First-principles data

r2SCAN+SOC gives ZrTiPdIn (110) (P4mm) (12.8 Å thick) a density of states within about 0.2 eV of the Fermi level of 0.915 states/eV per atom. hybrid DFT (HSE06) gives orthorhombic VIr (100) (8.6 Å thick) a density of states within about 0.2 eV of the Fermi level of 0.617 states/eV per atom. DFT (PBEsol) gives the (110) surface of MnFeGa (I4mm) (9.2 Å film) (remark: doubtful) a density of states within about 0.2 eV of the Fermi level of 0.830 states/eV per atom and a spin polarisation near the Fermi level of 8.19 %. DFT (r2SCAN) gives the (100) surface of Ni2CuAl (I4/mmm) (5.6 Å film) a density of states within about 0.2 eV of the Fermi level of 0.421 states/eV per atom. HISS predicts that Ca2Rh2Sb (100) (C2/c) (14.4 Å thick) has a density of states within about 0.2 eV of the Fermi level of 0.279 states/eV per atom. DFT (PBEsol) predicts that a film, in (10-10) orientation, of La3IrNi2Zn3 (approximately 12 Å thick, indexed in the ordered unit cell, with Ce on the outermost La sites) has a density of states within about 0.2 eV of the Fermi level of 1.502 states/eV per atom, a spin polarisation near the Fermi level of 45.25 % and a largest spin moment on one atom of 0.621 μB. BEEF-vdW predicts that the (001) surface of Zr2Pd2Au (Cmcm) (4.9 Å film) has a density of states within about 0.2 eV of the Fermi level of 0.925 states/eV per atom. DFT (PBEsol) gives Sc5MoN6 (010) (C2/m) (14.0 Å thick) a density of states within about 0.2 eV of the Fermi level of 0.435 states/eV per atom. vdW-DF-C09 predicts that Ru5Rh (10-10) (R32) (6.7 Å thick) has a density of states within about 0.2 eV of the Fermi level of 1.374 states/eV per atom. hybrid DFT (HSE06) predicts that LaSb (110) (P4/mmm) (8.8 Å thick) (remark: doubtful) has a density of states within about 0.2 eV of the Fermi level of 0.334 states/eV per atom. HSE12s gives V5MnRu4 (110) (P4/mmm) (8.3 Å thick) a density of states within about 0.2 eV of the Fermi level of 0.617 states/eV per atom. SG4 gives MgScGa (10-10) (P-62m) (6.0 Å thick) a density of states within about 0.2 eV of the Fermi level of 1.051 states/eV per atom. DFT (PBEsol) predicts that the (001) surface of YPd4Sb2 (P42/mnm) (8.6 Å film) has a density of states within about 0.2 eV of the Fermi level of 0.634 states/eV per atom. DFT (r2SCAN) gives Zr4NO (110) (I41md) (5.4 Å thick) a density of states within about 0.2 eV of the Fermi level of 1.240 states/eV per atom. DFT (PBEsol) gives the (101) surface of Nb5VW4 (P4/mmm) (12.5 Å film) a density of states within about 0.2 eV of the Fermi level of 1.005 states/eV per atom. HISS gives beta-ZrSi (100) (9.3 Å thick) a density of states within about 0.2 eV of the Fermi level of 0.548 states/eV per atom.